{"compound": "orthorhombic Bi3In3La2", "space_group": "Pmmm, #47", "system": "(010) surface", "method": "r²SCAN+rVV10", "E_surf [J/m²]": 0.70}